ordered Zr0.5Ti0.5CrFe in Amm2, biaxially strained by -1% in the (010) plane / PET-OMat-S (machine-learned potential) / volume 14 Å³/atom